First-principles data

cubic TiN (space group Fm3̄m, no. 225), A step (close-packed, with a square microfacet) on the Ti-ended (111) surface, single-height step on vicinal (223) with 12.0 Å wide terraces, no reconstruction, PBEsol lowest-energy edge at midpoint chemical potentials, minimum coordination number 3 at N, 1.3 extra N atoms per repeat unit with respect to the bulk and terraces | r²SCAN+rVV10 on rescaled PBEsol geometries (remark: this method missed its lab check; a single point with large forces left, so relaxing it would change the energy; run without spin, though a magnetic state lies lower; the unreconstructed terrace may be unstable against steps) | step formation energy per period at chemical potentials midway between the elemental limits -995 meV | step energy per unit length at chemical potentials midway between the pure-element limits -332.3 meV/Å | ledge energy per edge period in equilibrium with a pure titanium reservoir 1732 meV | ledge energy per edge period in equilibrium with a pure nitrogen reservoir -3722 meV